First-principles data

Within rev-vdW-DF2, CH₂CHCH* + O* -> CH₂CHC* + OH* on Rh (111) (remark: not checked against measurements) is found to have a ΔE of reaction with adsorbates at infinite separation of 0.07 eV.